DFT results

| Crystal | Space group | System | Method | Remark | Result |
|---|---|---|---|---|---|
| PdPt5B2 | Immm | - | MACE-MPA-0 (machine-learned potential) | - | lowest zone-center optical phonon frequency (negative if imaginary) 42.66 cm-1 |
| Ti-Co-Al compound TiCo4Al3 | No. 123 | - | PET-OMat-S (machine-learned potential) | - | lowest zone-center optical phonon frequency (negative if imaginary) 184.9 cm-1 |
| Li3CrO3H3 | No. 146 | - | MACE-MPA-0 (machine-learned potential) | - | lowest zone-center optical phonon frequency (negative if imaginary) -359.3 cm-1 |
| W4Ni3 | P6/mmm | - | EAM (force field) | - | lowest zone-center optical phonon frequency (negative if imaginary) 98.93 cm-1 |
| Ru-Co-Pt-Ni compound Ru3CoPtNi | No. 99 | - | SevenNet-l3i5 (machine-learned potential) | - | lowest zone-center optical phonon frequency (negative if imaginary) 65.85 cm-1 |
| Nb-Ag-Cu compound NbAgCu4 | No. 216 | - | HISS | - | lowest zone-center optical phonon frequency (negative if imaginary) 96.68 cm-1 |
| Cu-Co-Ni compound Cu5Co3Ni6 | No. 8 | - | PET-OMat-S (machine-learned potential) | - | lowest zone-center optical phonon frequency (negative if imaginary) 81.81 cm-1 |
| Ag-Cu-Zn compound AgCuZn4 | No. 12 | - | PET-OMAD-S (machine-learned potential) | doubtful: it relaxed to a cell whose proportions differ from the given one's by over 8% | lowest zone-center optical phonon frequency (negative if imaginary) 90.85 cm-1 |
| NaAlGeSe4 | No. 82 | - | DFT-PBEsol | - | lowest zone-center optical phonon frequency (negative if imaginary) 55.16 cm-1; mean electronic dielectric constant ε∞ 6.101; long-wavelength index of refraction (isotropic average) 2.470 |
| Pd2AgSn | P4/mmm | - | DFT-PBEsol | - | lowest zone-center optical phonon frequency (negative if imaginary) 97.14 cm-1 |
| Hf-Nb-Mn-Fe compound HfNbMnFe | No. 216 | - | SG4 | - | lowest zone-center optical phonon frequency (negative if imaginary) 197.3 cm-1 |
| W-Re compound W8Re | No. 139 | - | DFT-r2SCAN | - | lowest zone-center optical phonon frequency (negative if imaginary) 123.4 cm-1 |
| La-Cu compound LaCu5 | No. 216 | - | DFT-PBEsol | - | lowest zone-center optical phonon frequency (negative if imaginary) 88.81 cm-1 |
| Ti4NbN4 | I4/m | - | DFT-HSE06 | - | lowest zone-center optical phonon frequency (negative if imaginary) 206.5 cm-1 |
| Ru4SiGe | Pmn21 | - | SevenNet-0 (machine-learned potential) | - | lowest zone-center optical phonon frequency (negative if imaginary) 59.00 cm-1 |
| ordered Zn0.5Hg0.5S0.5Se0.5 | No. 156 | (10-10) in-plane biaxial strain of -3% | DFT-r2SCAN | - | lowest zone-center optical phonon frequency (negative if imaginary) 29.29 cm-1 |